With a mean-field microkinetic model on r2SCAN+rVV10//rev-vdW-DF2 (worse than guessing on published processes), we obtain for Ir deposition on Ir(111) by thermal ALD with sequential exposures to the amidinate Ir(Me-amd)(CO)₂ and to HCHO (doses: 10 Pa for 2 s then 100 Pa for 10 s, with 5 s purges, Me-amd: N,N'-dimethylacetamidinate) (remark: this model missed its lab check; the model has no sink for the precursor's carbon, so any that stays limits growth; unlimited, CVD-like growth from an endless supply of gas, with solid C favoured) a net Ir gain per ALD cycle at a substrate temperature of 400 °C of 33 atoms/nm².